Calculated properties

r2SCAN meta-GGA gives Bi substituting for Ti (site 1 of 2) in HfZrTi2S8 in Pm (1 in 4) (remark: doubtful: it includes the strain energy of another functional's geometry) a substitution energy of 4.3 eV.

DFT (PBE) gives Zn incorporated on the In sublattice (Zn_In) in chalcopyrite CuInTe2 (sublattice concentration 1/8) a substitution energy of 0.0 eV.

SevenNet-l3i5 (machine-learned potential) gives Ag incorporated on the Si sublattice (Ag_Si) in stishovite (SiO2) in P4_2/mnm, No. 136 (sublattice concentration 1/8) a substitution energy of 10.7 eV.

PET-MAD-S 1.6 (machine-learned potential) predicts that Al incorporated on the Si sublattice (Al_Si) in cubic Si4Ge3C in P-43m, No. 215 (sublattice concentration 1/16) has a substitution energy of -0.2 eV.

SevenNet-0 (machine-learned potential) predicts that Pb incorporated on the Al sublattice (Pb_Al) in orthorhombic LaYAl2O6 (lanthanum yttrium aluminum oxide) in Imm2, No. 44 (sublattice concentration 1/8) has a substitution energy of 8.3 eV.

r2SCAN meta-GGA predicts that Zr incorporated on the Ti sublattice (Zr_Ti) (next to 1 C and 5 N) in monoclinic Hf3Ti3C2N4 in Cm, No. 8 (sublattice concentration 1/9) has a substitution energy of 0.0 eV.

DFT (PBEsol) gives C incorporated on the P sublattice (C_P) in hexagonal BP in P6_3/mmc, No. 194 (sublattice concentration 1/18) (remark: doubtful: it includes the strain energy of another functional's geometry) a substitution energy of 1.5 eV.

DFT-LDA gives Si substituting for P (next to 4 Ga) in Ga3AlP4 in P-4m2 (1 in 16) (remark: doubtful: it includes the strain energy of another functional's geometry) a substitution energy of 1.8 eV.